Computed values

formula & space group & functional & remark & result \\
\hline
TiPH & F$\bar{4}$3m, No. 216 & DFT-HSE06 & - & density of electronic states g(E) within roughly 0.2 eV on either side of the Fermi level 0.384 states/eV per atom; mean Fermi velocity ⟨v$_{F}$⟩ 2.271 10⁵ m/s \\
SrScGa & P4/nmm & DFT-PBEsol & - & V/N 27.7 Å³/atom \\
K$_{2}$NaLiCu$_{4}$Se$_{4}$ & C2/m, No. 12 & DFT-HSE06 & - & theoretical density 4.375 g/cm3; nearest-neighbor distance averaged over all atoms 2.654 Å; lattice parameter a 18.59 Å; cell parameter along the b axis 4.160 Å; length of lattice vector c 7.218 Å; interaxial angle β in the conventional cell 112.8 deg \\
TaWMo$_{2}$S$_{8}$ & P3m1, No. 156 & rVV10 & without LO-TO splitting & highest optical phonon frequency at Γ 435 1/cm \\